Simulation summary

Q: What does DFT (r2SCAN) give for PdPt6Ag [Amm2]?
A: The imaginary part of the interband dielectric function at 0.5 eV is 148, the imaginary part of the interband dielectric function at 0.75 eV is 71, the imaginary part of the interband dielectric function at 1 eV is 48, the imaginary part of the interband dielectric function at 1.25 eV is 32, the imaginary part of the interband dielectric function at 1.5 eV is 24 and the imaginary part of the interband dielectric function at 2 eV is 17.

Q: What does DFT (r2SCAN) give for Ti5SiB2 [I4/mcm]?
A: The D(E_F) is 0.67 per eV per atom.

Task: estimate the hybrid DFT (HSE06) result for Ag4SeF2 [Fdd2].
Answer: calculated band-gap energy 0.46 eV

Q: What does DFT (r2SCAN) give for Li4MgReO6 [C2]?
A: The Neel temperature is 41 K, the mean-field estimate of the ordering temperature is 58 K, the paramagnetic Curie–Weiss temperature is 29 K, the energy span of the magnon dispersion is 51 meV, the largest spin-wave velocity is 8.5 km/s and the minimum spin-wave velocity is 3.1 km/s.
Experimentally, Li4MgReO6 (C2/m) has a Curie-Weiss temperature of -166 K.

Q: What does r2SCAN+rVV10 give for La6Ir2TeSe3 [C2/m] (remark: metallic, and in good metals electrons carry most of the heat)?
A: The bulk-to-shear modulus ratio is 2.12, the longitudinal sound velocity is 3.80 km/s, the sound velocity v_T (shear mode) is 2.04 km/s, the mean sound velocity v_m is 2.28 km/s, the θ_D is 221 K and the minimum lattice thermal conductivity κ_min is 0.47 W/m-K.

Q: What does DFT (r2SCAN) give for BaReH9 [Cmcm]?
A: The effective mass of electrons is 1.20 mₑ.

Q: What does r2SCAN+rVV10 give for Zn2SiTe4 [P-42m]?
A: The 3d-projected electron count per Zn site in the occupied bands is 10, the zinc 3d band centre (filled states only, valence band top at zero) is -7.22 eV, the 3p-projected electron count per Si site in the occupied bands is 2.5, the 5s-projected electron count per Te site in the occupied bands is 1.9, the tellurium 5s band centre (filled states only, valence band top at zero) is -11.07 eV and the 5p-projected electron count per Te site in the occupied bands is 4.6.

Task: estimate the DFT (r2SCAN) result for Sr3YZn4 [P4/mmm].
Answer: color coordinate L* 78, CIE 1976 a* coordinate 1, b* value -2 and chroma (C*_ab) 2

Task: estimate the DFT (r2SCAN) result for ScRhSi2 [Pnma].
Answer: mean interband ε″ (800–2500 nm) 19

Q: What does hybrid DFT (HSE06) give for Tl2BiInCl6 [R3]?
A: The calculated smallest valence-to-conduction band separation at the same k-point is 3.27 eV, the calculated E_g (with SOC) is 2.04 eV and the calculated minimum vertical band gap in the presence of SOC is 2.09 eV.

Q: What does DFT (r2SCAN) give for Zr2V3Fe [P63/mmc]?
A: The 4d-projected electron count per Zr site in the occupied bands is 3.2, the E_F-referenced center of mass of the occupied Zr 4d partial DOS is -1.49 eV, the 3d-projected electron count per V site in the occupied bands is 3.9, the E_F-referenced center of mass of the occupied V 3d partial DOS is -1.40 eV, the 3d-projected electron count per Fe site in the occupied bands is 6.8 and the E_F-referenced center of mass of the occupied Fe 3d partial DOS is -2.43 eV.

Q: What does r2SCAN+rVV10 give for Cs3RuO3 [Cmcm]?
A: The cell volume per atom is 25.1 A^3/atom.